Computed values

F on O's site in amorphous In-Ga-Zn oxide (In:Ga:Zn = 2:3:1), at an O site originally bonded to Ga at 1.91 Å, Zn at 1.95 Å, Zn at 1.98 Å, In at 2.20 Å; DFT-HSE06 (remark: a learned potential made the glass; not checked against measurements; one site in one model; a lower form of another sort isn't counted); ΔE for filling V_O with ½F₂ (q = 0 → +1, EF = E_CBM, negative if favorable) -3.93 eV; ΔE for filling V_O with ½F₂ (q = +2 → +1, EF = E_CBM, negative if favorable) -4.90 eV
monolayer of TiOI₂ isostructural with NbOI₂, in a form with the cell's two metals shifted opposite ways, on its own relaxed lattice; DFT-r2SCAN (remark: not checked against measurements); relative energy (polar phase set to zero) 4.44 meV per 8-atom cell
diamond-cubic germanium, interstitial Co, at the measured lattice, charge +1, spin 1, about Td symmetry, nucleus: Co with 10 Ge at 2.52 to 2.85 Å, part of the defect and with the most spin; PBEsol on HSE06 geometries; net unpaired spin inside the atomic Voronoi polyhedron 1.490 electrons
amorphous oxide of Ga and Zn in the atomic ratio 1:5, Zn atom (bonded to 4 O at 1.92 to 2.13 Å), undefected host, quenched structure no. 4; HSE06 on r²SCAN geometries (remark: such values missed their lab check; a learned potential made the glass); ⁶⁷Zn quadrupolar coupling constant C_Q 21.0 MHz
InGaZnO4 (P2/m), Sn on Ga's site next to W on In's site, with its cations ordered, on the In site with 6 O neighbours at a mean 2.19 Å, net spin 1 μB at charge +3 and 2 μB at charge +2; r²SCAN + one-dimensional multiphonon theory with HSE06 coupling (remark: the same atoms are lower as another defect; the pair isn't bound at some charges; the repulsion is overstated; such values missed their lab check badly, and real capture can be far faster); direct non-radiative multiphonon capture cross-section for holes at room temperature, defect initially in charge state +2 6.7e-24 cm²
splitting of adsorbed H₂ into 2 adsorbed hydrogen atoms on the molybdenum (321) surface carrying 1.8 C₆H₆ species per square nanometer, simulation cell of 1.67 nm² in the surface plane; harmonic transition-state theory on rev-vdW-DF2 (remark: this method missed its lab check on clean surfaces' barriers); log₁₀(k_−1/s⁻¹), reverse step, per site with θ = 1 for each reacting adsorbate, T = 300 °C 3.1; log10(sr) at 300 °C, with sr the reactive sticking coefficient without blocking by the layer -0.1
the gas-phase ligand exchange IrCl(CO)3 + SiH(CH3)3 → IrH(CO)3 + SiCl(CH3)3; ωB97X-D3(BJ); reacting Ir-Cl bond length in reactant 1 2.33 Å; Ir–Cl Mayer bond order in the first reactant (reacting bond) 0.75; Hirshfeld partial charge on the Ir atom of the first reactant 0.00 e; Si–H bond length (reacting bond, second reactant) 1.49 Å; Mayer bond order of the reacting Si-H bond in the second reactant 0.94; Hirshfeld atomic charge q(Si) in the second reactant 0.36 e
t-Hf₀.₅Zr₀.₅O₂ (101) slab in vacuum (P42/nmc, 6 cation layers), indexing cell 3.6 × 3.6 × 5.2 Å, Hf–Zr alternating-plane order, bare faces, 2 Sc-for-Hf and 1 O vacancy per 45 Å² cell, dopants in the second cation layer from the surface; r²SCAN+rVV10 (remark: this method missed its lab check; the doped film is only metastable; the doped film is only metastable with the dopants in the middle; includes a rearrangement of a face with the dopants in the middle); Sc dopant segregation energy from the center of the film (negative favors segregation) -0.505 eV per Sc
hydrolytic Si–N scission mediated by aqueous NH₃ in a SiH(OH)₂-NHSiH₃ cluster representing silicon nitride, extra explicit waters: 3, etchant: 1 M, mechanism: associative; LC-ωPBE-D3(BJ)/SMD//B3LYP-D4 (remark: this method missed its lab check; ωB97M-V's Si-N barriers are far below those from measured etch rates); Gibbs free energy of activation ΔG‡ at 25 °C for the greatest climb from the reactants or any previously reached minimum 53.7 kJ mol⁻¹; log10 of the Eyring rate constant per bond (s⁻¹) at 25 °C and 1 M etchant 3.4
polar Pca2₁ phase of ZrO₂ with 9.38 cat.% La and 9.38 cat.% V, fully relaxed, one Zr₂₆La₃V₃O₆₄ special quasirandom structure (SQS), single-domain, x_1 along the long axis and x_3 along P, with P referenced to fluorite; DFT-PBEsol (remark: not checked against measurements; the polar phase is strongly distorted); effective piezoelectric coefficient d33,f of a clamped film along c -6.30 pm/V
vapor-phase ligand metathesis of MoH₃Cl with AlH₃ giving MoH₄ and AlH₂Cl; collision-limit rate theory on PBE0-D3(BJ)//ωB97X-D3(BJ) (remark: not checked against measurements; no saddle was found, and the real rate may be far lower; the pair may be trapped as a complex); log10 k∞ at 100 °C (upper limit, k∞ in cm³ molecule⁻¹ s⁻¹) -9.5; log10 k∞ at 200 °C (upper limit, k∞ in cm³ molecule⁻¹ s⁻¹) -9.5; log10 k∞ at 300 °C (upper limit, k∞ in cm³ molecule⁻¹ s⁻¹) -9.5; log10 k∞ at 400 °C (upper limit, k∞ in cm³ molecule⁻¹ s⁻¹) -9.5
parallel-aligned van der Waals bilayer of WSi₂N₄ with an AbBcBbA bottom layer and a BcCaCcB top layer, P⊥ = 2 GPa, sites bottom → top, anions uppercase; HSE06 on r²SCAN+rVV10 geometries (remark: not checked against measurements); valence-band maximum (VBM) at Γ vs. vacuum above the slab -5.311 eV; fraction of the VBM probability density in layer 1 from the bottom 95 %; fraction of the VBM probability density in layer 2 from the bottom 5 %; E_CBM at K w.r.t. the vacuum above the top surface -2.808 eV; layer 1 character of the conduction-band minimum (bottom layer = 1) 0.00 %; layer 2 character of the conduction-band minimum (bottom layer = 1) 100 %
amorphous oxide of In and Zn in the atomic ratio 2:1, O atom (neighbours Zn at 1.94 Å (which has 4 O), Zn at 2.05 Å (4 O), In at 2.16 Å (6 O), In at 2.33 Å (6 O)), pristine structure from quench run 1, 1 eV line broadening, absolute energy scale set by the measured peak of ZnO; r²SCAN with a full core hole (remark: such values missed their lab check; a learned potential made the glass); O K-edge XANES onset energy at σ = 0.25 Mb 531.78 eV; center of gravity of the O K-edge absorption from 528 to 548 eV 538.11 eV; position of the only O K-edge absorption peak 533.9 eV
amorphous oxide of Ga and Zn in the atomic ratio 1:1, O atom (bonded to 2 Ga and 1 Zn; 2.83 Å from the defect) at an O vacancy holding two H (charge +2; as one H on metal and a hydroxyl; the missing O was bonded to 2 Ga and 1 Zn; nearest metals Ga at 1.9 Å, Ga at 1.9 Å, Ga at 3.5 Å, Zn at 3.8 Å and Ga at 3.8 Å); DFT-r2SCAN (remark: not checked against measurements; a learned potential made the glass; includes a lasting rearrangement of the glass; without the cell's charged background, about 0.2 eV higher per unit of positive charge; with the core hole its sign may differ); initial-state O 1s core-level binding energy shift relative to the O average in the defect-free film 0.38 eV; O 1s BE shift (initial state only, same atom, defective minus pristine) 0.14 eV
non-crystalline In–Ga–Zn oxide with [In]:[Ga]:[Zn] = 1:1:2, Ga atom (neighbours O at 1.83, 1.83, 1.83 and 1.93 Å; nearest metal Ga at 2.90 Å; 2.41 Å from the defect) at interstitial H (charge +1; as a hydroxyl; nearest metals Ga at 2.4 Å, Zn at 2.5 Å, Ga at 2.7 Å, Zn at 2.8 Å and In at 2.9 Å); HSE06 on r²SCAN geometries (remark: such values missed their lab check; a learned potential made the glass); C_Q(⁷¹Ga) 18.8 MHz; asymmetry parameter of the nuclear quadrupole interaction 0.34
clean Ni(111), ordered monolayer of the phosphonic acid C11H26NO3P (R-PO(OH)2 → RPO3H* + ½ H2, R = 11-aminoundecyl), areal density 4.81 nm⁻², 1-molecule supercell; optB88-vdW on rev-vdW-DF2 geometries (remark: not checked against measurements); monolayer formation energy per molecule from the uncoated substrate and the vapor (negative values favorable) -2.95 eV
transition state for fluorine diffusion into stepped rhodium(211), between the most stable adsorbed and absorbed (≤ 2.15 Å deep) states of F, at 1.4 atoms/nm²; rev-vdW-DF2 (remark: the saddle leads to a state with a displaced host atom); vertical position of F above the clean surface's outermost atoms -1.89 Å; closest fluorine–rhodium contact distance 2.04 Å; Bader net atomic charge Q(F) -0.64 e
otherwise hydrogen-covered diamond (110) surface, reaction C2H2(g) → C2H2* (addition to dangling bonds; one C atom bonds to the bare site) at a bare C atom, H on an adjacent C atom, 1.07 nm² surface cell; HSE06-D3(BJ)//r²SCAN+rVV10 (remark: not checked against measurements); reactant adsorption energy (negative if bound) -0.25 eV; energy of reaction from isolated reactants to product -0.56 eV
GeSe₂ glass, one CH4 molecule, lowest-energy site in one cell, centered 3.27 Å from the nearest atom of the pristine glass, shortest contact H–Se 2.88 Å; r²SCAN+rVV10 (remark: not checked against measurements; a learned potential made the glass); E(host + dissolved gas) − E(host) − E(free gas) -0.23 eV; ΔZPE of dissolution 0.05 eV
phosphosilicate glass with one P to eight Si (modelled as Si32P4O74), reaction P=O + H2 → P(H)-OH of one molecule with one P=O bond, at one 1.45 Å bond picked as typical, with the attacked P bonded to O at 1.45, O at 1.55, O at 1.58 and O at 1.58 Å, and the double bond's O to 1 P; rev-vdW-DF2 on r²SCAN+rVV10 geometries (remark: the same calculation in r2SCAN+rVV10 missed its lab check on reaction energies; the glass is a bond-switching model); E(product) − E(empty glass) − E(free molecule) 0.65 eV
bare Ir(111), Co atom (bonded to 6 C, and to 3 Ir of the surface) of intact adsorbed CoCp2, coverage 0.98 per nm²; PBEsol ΔSCF on r²SCAN+rVV10 geometries (remark: not checked against measurements; partly dissociated, with a bond stretched by over 18%; may be in another magnetic state; less sure for a transition metal in a compound); core-level Co 2p3/2 binding-energy shift (relative to Co bonded to 7 C in gaseous CoCp(CO)2, after adding the adsorbate-free surface's work function) -2.48 eV
InSb (F-43m) with C on 1.56% of the Sb sites (2.3×10²⁰ cm⁻³), periodic array of neutral dopants, at the undoped r2SCAN+rVV10 lattice, no spin-orbit coupling; DFT-r2SCAN (remark: the same calculation in HSE06 missed its lab check; the doped cell's gap is inverted); calculated dopant-induced band-gap change ΔEg between host-derived band edges -0.128 eV
α-cristobalite SiO₂(101) slab bearing 4.9 single silanols (≡Si-OH) per square nanometer of surface, band of the torsion of OH bonded to Zr (one mode per cell) at the reacting site before the step Zr-O-H* + HfCl4 → Zr-O-HfCl3* + HCl (earlier: ZrCl4 binds at O-H and loses Cl as HCl, then H2O replaces the grafted group's Cl with OH, releasing HCl (three times)), lateral cell size 1.6 nm²; rev-vdW-DF2 (remark: not checked against measurements; less sure, as it couples to atoms that were held); out-of-plane IR intensity per cell 15 km/mol
β-ZrF₄ (1̄11) facet, ligand transfer F* + Ga(CH3)3 → CH3* + GaF(CH3)2, which hands CH3 to a top Zr atom (originally bonded to 6 F), lateral cell area of 1.80 nm²; rev-vdW-DF2//r²SCAN+rVV10 (remark: not checked against measurements); energy of the deepest well located, relative to the separated reactants -0.52 eV; ΔE (most strongly bound state found → separated products) 1.62 eV